At the RPBE on r2SCAN geometries level, the coherent (111) twin boundary in Cu (space group Fm-3m) (under 3% compressive strain along the plane's normal, counting the work against that constant stress) (remark: not checked against measurements) shows a fault energy of 26.0 mJ/m².

At the LDA on r2SCAN geometries level, the intrinsic-type stacking fault on the (111) plane of AlSb (space group F-43m) (with 10×10²⁰ free holes per cm³) (remark: not checked against measurements) shows a fault energy of 19.9 mJ/m².

At the DFT (r2SCAN) level, the intrinsic SF on (111) in random-alloy ZB Cd$_{0.917}$Zn$_{0.083}$Te (without segregation) (remark: this method missed its lab check) shows a fault energy of 10.0 mJ/m².

According to DFT (r2SCAN), the (4,1) stacking fault on (0001) in SiC (space group P6$_3$mc) (4H polytype, Zhdanov numbers counted towards the Si face) (remark: not checked against measurements) has a fault energy of 15.5 mJ/m².